Relaxed structures from a DFT study of interstitial O near the interface of SiO2 on 4H-SiC(11-20)

They can include metastable forms and reference structures, such as a clean host or a free molecule. Learned potentials proposed many of the starting structures, and made any amorphous part.

A periodic cell (C80H4O58Si106, charge -2), relaxed in r2SCAN:
248
Lattice="10.6618 0 0 0 10.0772 0 0.455 0.5969 26.1351" pbc="T T T"
C 8.132 2.095 0.496
Si 2.845 0.13 0.58
C 2.852 2.057 0.563
C 4.587 7.053 0.633
Si 6.378 7.606 0.646
C 6.455 9.501 0.579
Si 8.154 0.188 0.685
Si 4.602 5.166 0.707
C 10.082 7.202 0.707
C 1.119 9.491 0.671
Si 1.049 2.615 0.757
Si 6.358 2.703 0.756
C 0.961 4.508 0.756
C 6.367 4.575 0.799
Si 9.95 5.331 0.774
Si 1.21 7.645 0.852
Si 0.164 0.147 2.138
Si 5.492 0.126 2.131
Si 9.051 2.71 2.128
C 3.722 9.593 2.137
C 0.148 2.031 2.234
C 5.493 2.016 2.237
Si 3.726 2.644 2.175
C 3.713 4.526 2.219
C 7.304 7.089 2.196
Si 3.755 7.691 2.23
Si 9.08 7.754 2.216
C 9.053 9.639 2.185
C 9.056 4.602 2.253
Si 1.938 5.136 2.275
Si 7.279 5.207 2.3
C 2.015 7.003 2.328
C 1.077 9.571 3.62
Si 2.847 0.136 3.691
Si 8.179 0.181 3.737
C 2.82 2.034 3.717
C 8.162 2.073 3.703
C 4.648 7.071 3.743
Si 6.413 7.717 3.748
C 6.416 9.6 3.683
Si 1.035 2.654 3.789
Si 6.381 2.667 3.773
C 1.038 4.534 3.798
C 6.379 4.557 3.798
Si 4.605 5.177 3.772
Si 9.933 5.196 3.805
C 9.939 7.099 3.766
Si 1.069 7.689 3.784
Si 0.181 0.123 5.139
C 3.794 9.581 5.191
Si 5.53 0.158 5.255
C 0.15 2.013 5.303
C 5.49 2.051 5.297
Si 3.703 2.665 5.287
Si 9.043 2.669 5.3
C 3.71 4.553 5.302
C 9.039 4.564 5.326
Si 1.928 5.161 5.34
Si 7.261 5.2 5.337
C 1.956 7.055 5.301
C 7.27 7.097 5.299
Si 3.734 7.701 5.278
Si 9.042 7.732 5.326
C 9.058 9.617 5.276
C 1.228 9.489 6.506
Si 2.941 10.207 6.728
C 2.813 2.026 6.814
C 8.143 2.066 6.848
C 4.592 7.101 6.833
Si 1.056 7.666 6.83
Si 6.379 7.743 6.843
C 6.368 9.626 6.817
Si 0.99 2.573 6.927
Si 6.361 2.68 6.857
C 1.031 4.528 6.872
C 6.358 4.575 6.863
Si 4.582 5.205 6.852
Si 9.923 5.2 6.873
C 9.929 7.1 6.853
Si 8.161 10.231 6.851
O 0.719 0.351 7.432
C 5.455 2.07 8.396
Si 3.669 2.674 8.373
Si 8.961 2.762 8.434
C 3.683 4.572 8.388
C 8.989 4.633 8.404
Si 1.905 5.205 8.407
Si 7.223 5.242 8.406
C 1.906 7.104 8.395
C 7.231 7.12 8.39
Si 3.679 7.737 8.378
Si 9.012 7.752 8.385
C 3.679 9.618 8.353
C 8.941 9.609 8.417
Si 5.46 10.252 8.37
C 10.699 2.242 8.559
Si 10.536 0.375 8.84
C 2.759 2.072 9.912
C 6.338 4.592 9.943
Si 4.565 5.221 9.931
Si 9.901 5.247 9.94
C 4.57 7.112 9.906
C 9.905 7.133 9.94
Si 1.027 7.754 9.944
Si 6.345 7.754 9.92
C 6.318 9.641 9.944
Si 2.764 10.237 9.913
C 8.073 2.096 9.964
Si 6.313 2.704 9.956
Si 0.99 2.766 10.026
C 1.028 4.636 9.984
C 1.019 9.61 10.034
Si 8.124 10.275 9.965
Si 3.642 2.694 11.446
C 7.253 7.119 11.449
Si 3.675 7.749 11.426
C 5.415 2.088 11.504
Si 8.979 2.71 11.492
C 3.678 4.581 11.476
C 9.016 4.602 11.478
Si 7.236 5.229 11.469
Si 1.919 5.252 11.508
C 1.91 7.129 11.492
Si 9.021 7.763 11.484
C 3.657 9.632 11.475
C 8.963 9.628 11.523
Si 5.414 10.272 11.479
Si 10.73 10.289 11.501
C 10.75 2.114 11.579
C 2.711 2.058 12.938
C 4.629 7.061 12.91
C 8.056 2.062 13.035
C 6.359 4.59 13.036
Si 4.58 5.186 13.01
Si 9.934 5.255 12.989
C 9.934 7.134 13.031
Si 1.05 7.778 13.028
Si 6.37 7.766 12.955
C 6.28 9.651 13.019
Si 8.057 10.23 13.037
Si 2.74 10.253 13.006
Si 0.995 2.75 13.11
Si 6.305 2.704 13.056
C 1.066 4.647 13.084
C 0.972 9.65 13.069
Si 3.836 7.704 14.404
Si 3.543 2.616 14.452
Si 8.949 2.749 14.47
C 9.017 4.631 14.505
Si 7.267 5.323 14.506
C 7.242 7.18 14.513
Si 9 7.731 14.544
C 3.699 9.544 14.503
C 8.968 9.586 14.531
C 5.327 2.057 14.584
C 10.698 2.059 14.637
C 3.705 4.522 14.607
Si 1.97 5.353 14.618
C 2.054 7.23 14.554
Si 5.42 10.242 14.591
Si 10.682 10.236 14.561
H 8.489 9.951 15.445
H 2.845 2.121 15.656
O 4.735 7.278 15.751
O 3.037 9.497 15.839
O 5.453 2.716 15.905
O 6.417 5.031 15.879
O 0.94 5.081 15.857
Si 9.993 5.338 15.933
O 9.672 6.946 15.885
O 0.537 9.486 15.932
O 6.168 9.485 15.864
O 8.421 2.374 16.005
Si 4.97 4.306 15.989
Si 6.271 7.839 15.966
Si 1.764 8.427 15.97
O 0.316 2.451 16.051
Si 9.657 2.838 16.971
O 9.583 4.457 17.255
O 4.344 4.634 17.441
O 6.921 7.497 17.43
O 1.66 7.598 17.354
O 9.649 2.088 18.373
Si 1.747 7.774 18.942
Si 7.17 8.129 18.902
Si 4.561 4.255 18.98
O 8.62 8.874 18.965
O 3.334 7.992 19.219
O 5.872 9.075 19.165
O 4.034 2.772 19.265
O 6.13 4.297 19.351
O 0.658 8.908 19.365
O 3.671 10.396 19.611
O 1.411 6.454 19.833
Si 4.412 9.008 19.849
Si 9.309 2.096 19.94
O 3.75 5.264 19.925
Si 9.852 9.193 19.992
O 7.208 7.077 20.125
Si 3.308 1.727 20.227
O 1.722 2.011 20.233
O 7.755 2.413 20.206
O 9.708 0.642 20.473
Si 6.874 3.681 20.652
O 10.163 3.186 20.768
Si 2.468 5.686 20.801
Si 0.997 2.967 21.317
O 7.755 4.854 21.308
O 1.73 4.4 21.422
O 9.738 8.363 21.364
O 4.602 8.639 21.411
Si 7.183 6.338 21.562
O 3.739 1.756 21.781
O 5.791 3.265 21.752
O 3.023 6.606 22.018
O 5.659 6.33 22.116
Si 4.425 7.349 22.372
Si 5.015 2.191 22.656
O 8.105 6.991 22.713
O 1.046 2.266 22.782
Si 9.002 8.33 22.797
O 5.944 0.92 22.941
O 8.024 9.575 23.086
Si 7.23 0.656 23.892
O 8.113 2.021 23.893
O 4.46 7.857 23.893
O 10.145 8.24 23.938
O 4.547 2.86 24.031
O 10.076 3.752 24.026
Si 0.891 3.109 24.157
O 2.257 3.999 24.318
O 7.627 4.548 24.412
Si 8.677 3.288 24.737
Si 3.665 3.643 25.121
O 6.515 10.448 25.338
O 7.484 7.394 25.442
Si 4.003 8.321 25.365
Si 10.335 8.953 25.375
O 1.018 9.909 25.436
O 3.913 9.961 25.431
O 4.354 5.071 25.508
Si 7.798 5.771 25.498
O 9.195 10.104 25.485
O 0.791 2.425 25.619
H 6.047 2.871 25.719
O 9.409 5.62 25.666
O 2.513 7.709 25.666
H 1.946 5.509 26.027

A periodic cell (C80H4O58Si106), relaxed in r2SCAN:
248
Lattice="10.6618 0 0 0 10.0772 0 0.455 0.5969 26.1351" pbc="T T T"
C 8.075 2.151 0.488
Si 2.772 0.191 0.581
C 2.799 2.117 0.565
Si 6.321 7.658 0.645
C 1.041 9.557 0.624
C 6.386 9.554 0.576
Si 8.079 0.247 0.664
Si 0.999 2.692 0.732
Si 6.304 2.761 0.747
Si 4.552 5.223 0.706
C 4.533 7.11 0.652
C 10.028 7.269 0.712
C 0.918 4.584 0.751
C 6.318 4.631 0.799
Si 9.901 5.4 0.76
Si 1.153 7.715 0.863
Si 0.081 0.224 2.053
Si 5.4 0.183 2.124
Si 8.994 2.777 2.101
C 0.091 2.108 2.212
C 5.435 2.073 2.237
Si 3.673 2.704 2.168
C 3.664 4.588 2.227
C 9.01 4.667 2.249
C 7.249 7.146 2.206
Si 3.696 7.749 2.241
Si 9.024 7.818 2.208
C 3.635 9.652 2.167
C 8.965 9.707 2.174
Si 1.896 5.214 2.267
Si 7.23 5.262 2.292
C 1.959 7.082 2.357
C 0.97 9.67 3.537
Si 2.748 0.204 3.72
Si 8.03 0.236 3.686
C 2.773 2.095 3.729
C 8.104 2.132 3.687
Si 0.998 2.737 3.749
C 6.288 9.643 3.684
Si 6.324 2.718 3.765
C 1.006 4.609 3.798
C 6.333 4.607 3.803
Si 4.56 5.226 3.776
Si 9.897 5.259 3.79
C 4.59 7.126 3.771
C 9.9 7.161 3.764
Si 1.014 7.778 3.815
Si 6.358 7.76 3.753
Si 10.586 0.311 4.917
C 8.901 9.677 5.2
Si 5.44 0.182 5.276
C 0.093 2.114 5.269
C 5.458 2.076 5.309
Si 3.676 2.691 5.292
Si 8.985 2.747 5.269
C 3.683 4.582 5.317
C 9.009 4.623 5.32
Si 1.912 5.217 5.335
Si 7.233 5.241 5.329
C 7.252 7.136 5.303
Si 3.688 7.738 5.318
Si 9.03 7.778 5.303
C 3.649 9.629 5.299
C 1.917 7.116 5.36
O 0.752 9.497 5.926
Si 8.136 0.2 6.814
C 2.805 2.043 6.844
C 8.135 2.091 6.829
Si 6.368 7.739 6.848
C 6.358 9.628 6.83
Si 1.016 2.653 6.855
Si 6.353 2.696 6.856
C 1.031 4.557 6.875
C 6.36 4.586 6.866
Si 4.583 5.206 6.859
Si 9.919 5.222 6.861
C 4.591 7.105 6.852
C 9.942 7.131 6.858
Si 2.914 10.228 6.944
Si 1.103 7.634 6.985
C 1.246 9.474 7.237
C 10.8 2.049 8.419
C 5.486 2.053 8.405
Si 3.704 2.665 8.392
Si 9.028 2.691 8.39
C 3.721 4.543 8.404
C 9.038 4.579 8.396
Si 1.946 5.145 8.44
Si 7.261 5.209 8.402
C 7.27 7.106 8.386
Si 3.735 7.697 8.418
Si 9.049 7.73 8.394
C 9.037 9.622 8.37
Si 5.523 10.236 8.416
C 1.982 7.003 8.487
C 3.782 9.591 8.462
Si 0.152 10.236 8.514
C 2.812 2.038 9.926
C 8.147 2.058 9.936
C 6.388 4.565 9.948
Si 4.611 5.183 9.946
Si 9.938 5.195 9.935
C 4.633 7.075 9.935
C 9.948 7.094 9.935
Si 6.402 7.716 9.937
Si 8.162 10.24 9.936
Si 1.034 2.664 9.976
Si 6.37 2.678 9.953
C 1.046 4.542 9.973
Si 1.067 7.697 9.977
C 1.056 9.596 10.022
C 6.4 9.606 9.952
Si 2.835 10.223 9.969
C 5.472 2.052 11.501
C 10.798 2.057 11.542
Si 3.694 2.661 11.459
Si 9.03 2.677 11.48
C 3.722 4.542 11.482
C 9.061 4.565 11.473
Si 1.955 5.186 11.506
Si 7.284 5.193 11.483
C 1.959 7.08 11.505
C 7.312 7.09 11.465
Si 3.736 7.692 11.462
Si 9.081 7.721 11.481
C 3.716 9.583 11.502
C 9.044 9.608 11.478
Si 5.48 10.236 11.486
Si 10.819 10.236 11.54
C 2.762 2.016 12.941
C 4.678 7.018 12.932
C 8.11 2.032 13.012
C 6.405 4.554 13.039
Si 4.623 5.141 13.027
Si 9.976 5.215 12.992
C 9.982 7.098 13.028
Si 6.413 7.722 12.978
C 6.337 9.614 13.019
Si 2.797 10.213 13.033
Si 8.115 10.211 13.012
Si 1.044 2.707 13.093
Si 6.357 2.672 13.061
C 1.106 4.602 13.078
Si 1.102 7.724 13.052
C 1.031 9.6 13.069
Si 3.882 7.661 14.431
Si 3.594 2.576 14.466
Si 8.997 2.716 14.46
C 9.062 4.595 14.499
Si 7.312 5.283 14.518
C 7.289 7.142 14.524
C 3.75 9.503 14.522
C 9.016 9.541 14.497
C 5.383 2.023 14.594
C 10.741 2.02 14.619
C 3.749 4.48 14.61
Si 2.016 5.307 14.63
C 2.101 7.187 14.569
Si 9.047 7.685 14.553
Si 5.479 10.204 14.614
Si 10.724 10.201 14.56
H 8.514 9.914 15.398
H 2.891 2.063 15.658
O 4.784 7.239 15.764
O 3.086 9.456 15.847
O 5.486 2.679 15.91
O 0.983 5.032 15.857
O 6.46 4.987 15.881
Si 10.038 5.294 15.941
O 9.727 6.906 15.878
O 6.23 9.444 15.867
O 0.584 9.454 15.916
O 8.456 2.326 15.976
O 0.346 2.415 16.03
Si 5.008 4.274 16.01
Si 6.32 7.796 15.995
Si 1.804 8.389 15.995
Si 9.681 2.788 16.966
O 9.61 4.408 17.244
O 4.359 4.625 17.434
O 6.958 7.452 17.449
O 1.661 7.576 17.373
O 9.65 2.038 18.361
Si 7.162 8.113 18.925
Si 4.545 4.292 18.995
Si 1.717 7.791 18.968
O 8.595 8.882 18.972
O 5.848 9.042 19.136
O 3.29 8.049 19.239
O 3.967 2.834 19.289
O 6.115 4.316 19.356
O 0.617 8.922 19.355
O 3.733 10.446 19.622
Si 9.295 2.102 19.932
O 3.749 5.345 19.9
O 1.383 6.474 19.857
Si 4.406 9.026 19.86
Si 9.82 9.208 20.003
Si 3.283 1.75 20.239
O 1.687 1.975 20.235
O 7.744 2.437 20.18
O 7.19 7.08 20.16
O 9.675 0.654 20.495
O 10.155 3.21 20.728
Si 6.86 3.694 20.653
Si 2.461 5.706 20.802
Si 0.98 2.973 21.294
O 7.731 4.858 21.338
O 1.754 4.386 21.388
O 9.697 8.374 21.372
O 4.601 8.646 21.418
Si 7.156 6.34 21.596
O 5.769 3.268 21.741
O 3.681 1.801 21.802
O 3.003 6.616 22.034
O 5.634 6.34 22.162
Si 4.401 7.366 22.387
Si 4.97 2.225 22.658
O 8.073 7.004 22.747
O 0.994 2.305 22.778
Si 8.955 8.353 22.799
O 5.878 0.94 22.95
O 7.976 9.598 23.097
Si 7.172 0.683 23.884
O 8.048 2.054 23.897
O 4.411 7.899 23.908
O 10.098 8.271 23.943
O 4.516 2.918 24.031
O 10.017 3.799 24.017
Si 0.836 3.159 24.139
O 2.204 4.048 24.319
O 7.568 4.594 24.415
Si 8.618 3.333 24.715
Si 3.619 3.699 25.106
O 6.45 10.487 25.337
Si 3.952 8.374 25.37
Si 10.288 9.006 25.357
O 0.978 9.956 25.392
O 4.3 5.127 25.517
Si 7.748 5.826 25.486
O 7.429 7.45 25.451
O 3.867 10.015 25.459
O 9.147 10.154 25.49
O 0.735 2.489 25.613
H 5.985 2.915 25.723
O 9.359 5.681 25.661
O 2.465 7.763 25.695
H 1.899 5.586 26.02

A periodic cell (C80H4O58Si106), relaxed in r2SCAN:
248
Lattice="10.6618 0 0 0 10.0772 0 0.455 0.5969 26.1351" pbc="T T T"
C 8.064 2.146 0.484
Si 2.77 0.19 0.593
C 2.789 2.113 0.559
C 4.523 7.108 0.65
Si 6.312 7.654 0.644
C 6.38 9.55 0.585
Si 8.076 0.245 0.67
Si 0.988 2.68 0.716
Si 6.292 2.756 0.742
C 0.907 4.577 0.739
Si 4.543 5.219 0.701
C 10.02 7.261 0.712
C 1.046 9.549 0.672
C 6.308 4.627 0.793
Si 9.891 5.391 0.754
Si 1.146 7.708 0.857
Si 0.087 0.212 2.111
Si 5.395 0.182 2.133
Si 8.982 2.765 2.094
C 0.085 2.098 2.194
C 5.419 2.07 2.232
Si 3.659 2.7 2.165
C 3.654 4.585 2.22
C 8.998 4.656 2.24
Si 1.889 5.217 2.25
C 7.239 7.14 2.203
Si 3.689 7.748 2.239
Si 9.014 7.809 2.205
C 3.628 9.652 2.182
C 8.969 9.698 2.183
Si 7.218 5.255 2.288
C 1.954 7.083 2.345
C 0.977 9.643 3.648
Si 2.754 0.205 3.746
Si 8.035 0.225 3.696
C 2.755 2.096 3.728
C 8.077 2.122 3.673
Si 0.979 2.769 3.71
C 6.291 9.637 3.691
Si 6.306 2.711 3.759
C 1.001 4.63 3.772
C 6.318 4.602 3.797
Si 4.546 5.22 3.771
Si 9.883 5.253 3.779
C 4.579 7.12 3.766
C 9.887 7.149 3.754
Si 1.002 7.751 3.805
Si 6.345 7.755 3.751
Si 10.575 0.356 4.938
C 10.69 2.211 5.161
Si 8.951 2.772 5.237
C 8.93 9.649 5.211
Si 5.447 0.18 5.285
C 5.449 2.073 5.307
Si 3.661 2.683 5.297
C 3.669 4.58 5.315
C 8.979 4.639 5.308
Si 1.892 5.207 5.325
Si 7.212 5.244 5.325
C 1.899 7.117 5.339
C 7.232 7.135 5.297
Si 3.682 7.733 5.314
Si 9.011 7.756 5.292
C 3.659 9.622 5.306
O 0.678 0.283 6.325
Si 8.157 0.193 6.823
C 2.798 2.024 6.848
C 8.138 2.085 6.817
Si 0.984 2.598 6.809
Si 9.906 5.205 6.849
C 4.583 7.101 6.847
C 9.917 7.116 6.84
Si 6.362 7.737 6.848
C 6.371 9.626 6.835
Si 6.351 2.689 6.854
C 1.016 4.539 6.86
C 6.35 4.581 6.863
Si 4.573 5.201 6.857
Si 1.061 7.647 6.927
Si 2.93 10.205 6.96
C 1.249 9.461 7.239
C 0.148 2.02 8.423
C 5.482 2.052 8.405
Si 3.693 2.664 8.388
Si 9.036 2.672 8.385
C 3.706 4.549 8.4
C 9.036 4.566 8.392
Si 1.926 5.155 8.416
Si 7.257 5.199 8.398
C 7.264 7.097 8.383
Si 3.73 7.696 8.415
Si 9.044 7.722 8.392
C 9.056 9.611 8.381
Si 5.533 10.235 8.423
C 1.955 7.045 8.45
C 3.799 9.582 8.473
Si 0.183 10.201 8.574
C 2.813 2.032 9.928
C 8.148 2.05 9.934
C 6.384 4.559 9.945
Si 4.605 5.177 9.944
Si 9.935 5.188 9.931
C 4.625 7.068 9.932
C 9.944 7.087 9.932
Si 6.398 7.709 9.936
Si 8.171 10.232 9.944
Si 1.036 2.662 9.969
Si 6.37 2.671 9.953
C 1.046 4.545 9.964
Si 1.062 7.694 9.983
C 6.407 9.6 9.957
Si 2.839 10.216 9.982
C 1.061 9.583 10.082
C 5.474 2.045 11.502
C 10.8 2.056 11.545
Si 3.695 2.654 11.46
Si 9.031 2.671 11.48
C 3.721 4.534 11.481
C 9.059 4.559 11.471
Si 1.955 5.179 11.503
Si 7.282 5.186 11.481
C 1.96 7.071 11.503
C 7.309 7.083 11.464
Si 3.736 7.686 11.464
Si 9.08 7.715 11.482
C 3.723 9.576 11.511
C 9.046 9.602 11.49
Si 5.485 10.23 11.492
Si 10.82 10.234 11.571
C 2.764 2.009 12.944
C 4.678 7.011 12.933
C 8.112 2.025 13.012
C 6.405 4.548 13.038
Si 4.623 5.134 13.027
Si 9.977 5.209 12.99
C 9.982 7.092 13.027
Si 6.413 7.716 12.98
C 6.34 9.608 13.026
Si 2.8 10.207 13.042
Si 8.117 10.205 13.021
Si 1.046 2.702 13.096
Si 6.359 2.666 13.062
C 1.107 4.597 13.077
Si 1.103 7.719 13.054
C 1.035 9.595 13.094
Si 3.884 7.654 14.434
Si 3.595 2.569 14.468
Si 8.999 2.71 14.46
C 9.064 4.588 14.498
Si 7.314 5.276 14.516
C 7.291 7.135 14.524
C 3.753 9.496 14.529
C 9.018 9.535 14.506
C 5.384 2.016 14.597
C 10.742 2.014 14.623
C 3.75 4.473 14.61
Si 2.017 5.3 14.63
C 2.101 7.18 14.572
Si 9.048 7.679 14.554
Si 5.481 10.197 14.62
Si 10.727 10.195 14.578
H 8.514 9.903 15.407
H 2.892 2.058 15.66
O 4.787 7.23 15.766
O 5.486 2.674 15.913
O 0.984 5.024 15.856
O 6.463 4.98 15.88
Si 10.039 5.288 15.94
O 9.729 6.899 15.878
O 0.583 9.448 15.936
O 3.085 9.448 15.852
O 6.233 9.436 15.873
O 8.454 2.322 15.975
O 0.346 2.412 16.034
Si 5.01 4.269 16.009
Si 6.323 7.786 15.997
Si 1.804 8.381 16
Si 9.679 2.783 16.965
O 9.609 4.404 17.244
O 4.364 4.624 17.433
O 1.662 7.563 17.376
O 6.964 7.44 17.45
O 9.644 2.03 18.358
Si 7.168 8.102 18.926
Si 4.549 4.297 18.995
Si 1.717 7.789 18.97
O 8.598 8.876 18.974
O 5.853 9.028 19.135
O 3.287 8.059 19.239
O 3.956 2.847 19.296
O 6.118 4.312 19.358
O 0.617 8.92 19.355
O 3.76 10.455 19.616
Si 9.295 2.099 19.929
O 3.762 5.362 19.896
O 1.388 6.475 19.864
Si 4.412 9.026 19.858
Si 9.822 9.206 20.005
Si 3.285 1.748 20.237
O 1.687 1.957 20.23
O 7.745 2.433 20.184
O 7.199 7.072 20.164
O 9.676 0.653 20.496
O 10.16 3.211 20.714
Si 6.86 3.688 20.656
Si 2.47 5.704 20.801
Si 0.984 2.967 21.281
O 7.73 4.851 21.346
O 1.771 4.374 21.372
O 9.7 8.376 21.376
O 4.602 8.644 21.416
Si 7.164 6.335 21.602
O 5.767 3.258 21.741
O 3.677 1.795 21.803
O 3.01 6.607 22.039
O 5.643 6.344 22.172
Si 4.405 7.366 22.388
Si 4.966 2.218 22.658
O 0.988 2.303 22.767
O 8.087 6.995 22.752
Si 8.96 8.352 22.803
O 5.871 0.932 22.958
O 7.968 9.588 23.102
Si 7.167 0.676 23.889
O 8.044 2.047 23.893
O 4.409 7.906 23.907
O 10.106 8.284 23.946
O 4.51 2.917 24.028
O 10.009 3.797 24.01
Si 0.828 3.157 24.127
O 2.197 4.045 24.311
O 7.558 4.587 24.411
Si 8.61 3.327 24.71
Si 3.61 3.696 25.1
O 6.446 10.49 25.347
O 7.419 7.447 25.449
Si 3.945 8.375 25.368
Si 10.277 9.006 25.37
O 0.955 9.969 25.445
O 4.289 5.125 25.512
Si 7.738 5.822 25.48
O 3.858 10.016 25.466
O 9.127 10.145 25.493
O 0.729 2.478 25.596
H 5.974 2.912 25.717
O 9.349 5.68 25.652
O 2.454 7.768 25.684
H 1.882 5.576 26.002

A periodic cell (C80H4O58Si106), relaxed in r2SCAN:
248
Lattice="10.6618 0 0 0 10.0772 0 0.455 0.5969 26.1351" pbc="T T T"
C 8.11 2.122 0.51
Si 2.799 0.166 0.595
C 2.822 2.089 0.572
C 4.547 7.086 0.645
C 6.437 9.523 0.597
Si 8.135 0.22 0.703
Si 4.57 5.199 0.704
C 10.04 7.233 0.736
Si 6.341 7.629 0.652
C 1.079 9.527 0.746
Si 1.02 2.648 0.758
Si 6.334 2.731 0.752
C 0.928 4.543 0.768
C 6.334 4.603 0.802
Si 9.915 5.364 0.777
Si 1.165 7.683 0.881
Si 5.442 0.15 2.116
Si 9.02 2.739 2.127
C 3.699 9.621 2.137
Si 0.144 0.195 2.23
C 5.464 2.038 2.236
Si 3.706 2.684 2.165
C 3.679 4.565 2.223
C 7.257 7.111 2.217
Si 3.708 7.719 2.232
Si 9.035 7.778 2.236
C 9.022 9.668 2.241
C 0.124 2.076 2.258
C 9.021 4.627 2.261
Si 1.906 5.181 2.275
Si 7.241 5.225 2.3
C 1.968 7.047 2.364
Si 2.892 0.185 3.692
Si 8.016 0.198 3.699
C 2.819 2.079 3.727
C 8.128 2.085 3.705
C 1.167 9.644 3.697
C 6.283 9.609 3.687
Si 1.034 2.714 3.774
Si 6.344 2.679 3.767
C 1.016 4.585 3.81
C 6.331 4.555 3.794
Si 4.565 5.203 3.772
Si 9.898 5.221 3.802
C 4.583 7.1 3.763
C 9.887 7.129 3.788
Si 1.027 7.747 3.824
Si 6.347 7.717 3.759
Si 5.455 0.168 5.283
Si 0.559 0.277 5.311
C 0.176 2.082 5.324
C 5.471 2.061 5.313
Si 3.698 2.698 5.291
Si 9.021 2.659 5.289
C 3.682 4.585 5.315
C 9.011 4.559 5.329
Si 1.908 5.223 5.337
Si 7.206 5.159 5.334
C 7.162 7.016 5.31
C 1.909 7.119 5.346
Si 3.689 7.733 5.308
Si 8.905 7.667 5.316
C 8.556 9.507 5.292
C 3.703 9.624 5.289
O 9.957 9.395 5.352
C 2.824 2.08 6.844
C 8.123 2.058 6.847
C 9.888 7.113 6.847
Si 6.325 7.709 6.849
Si 2.901 0.183 6.892
Si 8.01 0.17 6.893
Si 1.042 2.716 6.881
Si 6.344 2.68 6.866
C 1.024 4.595 6.876
C 6.337 4.557 6.881
Si 4.567 5.207 6.861
Si 9.899 5.214 6.864
C 4.555 7.099 6.853
Si 1.025 7.754 6.867
C 6.27 9.606 6.868
C 1.179 9.65 6.917
C 5.463 2.06 8.412
C 10.796 2.081 8.407
Si 3.692 2.698 8.394
Si 9.015 2.693 8.391
C 3.686 4.583 8.405
C 9.017 4.579 8.398
Si 1.911 5.221 8.416
Si 7.24 5.206 8.402
C 1.906 7.113 8.407
C 7.238 7.103 8.384
Si 3.686 7.727 8.395
Si 9.016 7.731 8.384
C 3.714 9.613 8.436
C 9.024 9.623 8.361
Si 5.454 10.243 8.424
Si 0.154 10.267 8.382
C 2.789 2.064 9.918
C 8.127 2.067 9.934
C 6.36 4.578 9.946
Si 4.584 5.208 9.941
Si 9.912 5.214 9.93
C 4.589 7.1 9.916
C 9.914 7.11 9.926
Si 1.024 7.738 9.941
Si 6.365 7.729 9.926
C 1.008 9.63 9.944
C 6.365 9.618 9.941
Si 2.789 10.247 9.943
Si 8.14 10.249 9.926
Si 1.016 2.698 9.962
Si 6.349 2.689 9.952
C 1.026 4.584 9.954
Si 3.702 7.717 11.445
C 5.447 2.069 11.496
C 10.776 2.085 11.524
Si 3.67 2.683 11.451
Si 9.006 2.695 11.474
C 3.695 4.566 11.476
C 9.034 4.583 11.467
Si 1.928 5.216 11.49
Si 7.256 5.21 11.478
C 1.926 7.11 11.471
C 7.278 7.106 11.456
Si 9.049 7.738 11.469
C 3.681 9.607 11.477
C 9.012 9.625 11.466
Si 5.449 10.254 11.475
Si 10.785 10.263 11.489
C 2.737 2.038 12.932
C 4.648 7.039 12.916
C 8.086 2.051 13.007
C 6.378 4.574 13.034
Si 4.597 5.162 13.02
Si 9.949 5.235 12.984
C 9.952 7.117 13.015
Si 1.072 7.748 13.025
Si 6.383 7.741 12.968
C 1 9.624 13.026
C 6.307 9.632 13.008
Si 2.767 10.236 13.011
Si 8.086 10.23 13
Si 1.02 2.729 13.078
Si 6.332 2.691 13.055
C 1.081 4.626 13.064
Si 3.857 7.683 14.416
Si 3.568 2.597 14.458
Si 8.974 2.734 14.456
C 9.036 4.614 14.493
Si 7.286 5.303 14.512
C 2.073 7.21 14.546
C 7.261 7.162 14.515
Si 9.02 7.705 14.542
C 3.722 9.525 14.503
C 8.989 9.561 14.482
Si 10.698 10.221 14.529
C 5.357 2.042 14.584
C 10.719 2.04 14.602
C 3.724 4.501 14.606
Si 1.991 5.329 14.616
Si 5.45 10.223 14.602
H 8.495 9.938 15.385
H 2.869 2.082 15.651
O 0.959 5.057 15.844
O 4.758 7.261 15.752
O 3.062 9.476 15.831
O 5.468 2.697 15.899
O 6.434 5.009 15.877
Si 10.014 5.315 15.932
O 9.701 6.926 15.868
O 0.561 9.47 15.883
O 6.2 9.465 15.857
O 8.445 2.342 15.976
O 0.334 2.433 16.012
Si 4.985 4.29 16.007
Si 6.295 7.817 15.988
Si 1.782 8.407 15.977
Si 9.677 2.805 16.959
O 9.596 4.425 17.236
O 4.349 4.622 17.441
O 6.941 7.476 17.441
O 1.652 7.597 17.358
O 9.672 2.057 18.355
Si 7.166 8.119 18.925
Si 4.553 4.271 18.997
Si 1.732 7.783 18.957
O 8.612 8.867 18.976
O 5.859 9.057 19.147
O 3.314 8.017 19.219
O 4.012 2.796 19.284
O 6.121 4.319 19.361
O 0.637 8.915 19.36
O 3.696 10.416 19.618
O 1.396 6.464 19.843
Si 9.309 2.101 19.926
O 3.743 5.301 19.915
Si 4.407 9.014 19.854
Si 9.838 9.2 20.006
Si 3.3 1.735 20.241
O 1.71 1.996 20.242
O 7.757 2.439 20.165
O 7.195 7.081 20.157
O 9.687 0.65 20.48
O 10.162 3.197 20.745
Si 6.874 3.691 20.652
Si 2.459 5.696 20.806
Si 0.989 2.971 21.312
O 7.744 4.858 21.334
O 1.737 4.396 21.418
O 9.73 8.379 21.385
O 4.602 8.639 21.413
Si 7.175 6.341 21.596
O 5.797 3.249 21.75
O 3.717 1.772 21.799
O 3.014 6.61 22.028
O 5.655 6.343 22.166
Si 4.411 7.359 22.384
Si 4.999 2.202 22.663
O 8.107 6.995 22.744
O 1.015 2.285 22.789
Si 8.992 8.343 22.815
O 5.909 0.922 22.973
O 8.004 9.58 23.118
Si 7.202 0.663 23.907
O 8.084 2.03 23.913
O 4.414 7.886 23.906
O 4.534 2.894 24.035
O 10.046 3.778 24.037
O 10.136 8.272 23.964
Si 0.86 3.131 24.158
O 2.224 4.022 24.331
O 7.595 4.564 24.424
Si 8.649 3.308 24.733
Si 3.639 3.671 25.112
Si 3.958 8.356 25.369
Si 10.304 8.981 25.399
O 6.489 10.471 25.366
O 4.319 5.1 25.517
Si 7.768 5.799 25.494
O 7.45 7.423 25.457
O 0.97 9.957 25.517
O 3.863 9.996 25.453
O 9.163 10.128 25.513
O 0.758 2.457 25.632
H 6.022 2.886 25.723
O 9.378 5.655 25.672
O 2.469 7.75 25.7
H 1.908 5.539 26.032
